DFT results

Calculations on the (010) TiNbMoCo surface in No. 44 (8.5 Å film) with HSE06 hybrid DFT yield a work function Φ of 4.22 eV.